1. N-doped amorphous Ga-Zn-O (one N_O, Ga:Zn = 2:1), on a threefold-coordinated O site with Ga (1.83, 1.84 Å) and Zn (2.02 Å) neighbors in the pristine host: hybrid DFT (HSE06) (remark: a learned potential made the glass; not checked against measurements, and a related check on crystals missed; the RPA puts such levels lower in energy; one site in one model) charge-state transition level (+1/-1) under the CBM 1.34 eV
2. interstitial O in amorphous In-Ga-Zn-O with an In:Ga:Zn atomic ratio of 2:1:3, at a site where it rests at charge 0 as a peroxide ion, with O bonded to Zn at 2.01 Å, Ga at 2.13 Å, Zn at 2.39 Å, and O bonded to Zn at 1.98 Å, Zn at 2.09 Å, In at 2.50 Å: HISS (remark: a learned potential made the glass; not checked against measurements, and a related check on crystals missed; a single hole may be bound too weakly; one site in one model; includes a lasting rearrangement of the glass) charge-state transition level (-1/-2) under the CBM 1.13 eV, charge-state transition level (-1/-2) referenced to the VBM 1.86 eV